First-principles data

Compound & System & Functional & Remark & Result \\
\hline
bixbyite (Ia-3) In₂O₃ with a hydroxylated (111) face carrying bridging OH at an areal density of 3.4 nm⁻² & adsorbed product of the step O-H* + MgCp2 → O-Mg(C5H5)* + CpH, coverage 0.56 per nm² & r2SCAN on r2SCAN+rVV10 geometries & the product may have lower forms & adsorption-induced vacuum level shift ΔE_vac (relative to the surface without adsorbate) 0.54 eV \\
a single Mo adatom on Al(111) under 3% of biaxial tension & - & r2SCAN+rVV10 in VASP & not checked against measurements; functionals disagree on its spin & E_a for hopping along the fast-diffusion direction 0.290 eV \\
α-Al₂O₃ & Au_Al defect, charge 0, spin 1, about C3 symmetry, nucleus: Au with 6 O at 2.06 to 2.16 Å, part of the defect and with the most spin & PBEsol on HSE06 geometries & - & integrated spin magnetization in the atom's Voronoi volume 0.889 electrons \\
Mg substituting for Si at the coincidence interface of Si-terminated CoSi2(111) with Ta-terminated WC-type TaN(0001) & most stable site, one solute atom per 0.86 nm², matched at 7:12 surface cells, rotated by 10.9°, TaN strained by -2.2% and -2.2% & DFT-r2SCAN & an idealized interface, with no sites tried inside the TaN & closest Mg-Co separation at the solute atom 2.48 Å; closest Mg-Si separation at the solute atom 2.65 Å; net atomic charge of the Mg solute (Bader) 1.60 e; atomic volume of the Mg solute (Voronoi) 15.3 Å³ \\